{"compound": "orthorhombic Zr₂SrBaO₆", "space_group": "Amm2", "method": "PBE", "remark": "doubtful: the result may have an error that comes from the set-up or the analysis", "average electron effective mass [m₀]": 0.53}
{"compound": "Rb2FCl", "space_group": "Pma2", "system": "-1.5% uniaxial strain along [100]", "method": "PBE", "average electron effective mass [m₀]": 0.49}
{"compound": "monoclinic Mo₄S₃Te₅", "space_group": "Cm", "system": "uniaxial strain ∥ [010]: -3.6%, transverse dimensions constant", "method": "optB88-vdW", "average electron effective mass [m₀]": 0.63}
{"compound": "ScInY2O6", "space_group": "R3", "method": "PBEsol", "average electron effective mass [m₀]": 0.47}